Crystal  Space group  Case  Functional  Result
ordered ZrS1.25Se0.75  Pm, no. 6  -  vdW-DF-C09  m_e* 0.65 m₀
C2CoSc  Amm2, no. 38  -  DFT (PBEsol)  density of electronic states g(E) within roughly 0.4 eV on either side of the Fermi level 0.432 states/eV per atom
Pt4ScSr2YZn2  C222, no. 21  -  DFT-LDA  density of electronic states g(E) within roughly 0.4 eV on either side of the Fermi level 0.517 states/eV per atom
half-Heusler ZrNiGe  F-43m  +3% biaxial strain in the (001) plane  HSE06 hybrid DFT  mean atomic volume 17.3 Å³ per atom
purple plague (AuAl2)  Fm-3m, no. 225  -  DFT (PBEsol)  density of electronic states g(E) within roughly 0.2 eV on either side of the Fermi level 0.303 states/eV per atom; Fermi-surface average of v_F 10.98 10⁵ m/s
Al5In2Sb7  R3m, no. 160  -  MGGAC  theoretical VBM–CBM gap 1.44 eV
CuLuO2  R-3m, no. 166  -  DD-RSH-CAM  theoretical VBM–CBM gap 4.68 eV
CdZn2Ga  P4/mmm  -  HSE06 hybrid DFT  softest optical mode frequency at q = 0 (negative if unstable) 44.80 cm^-1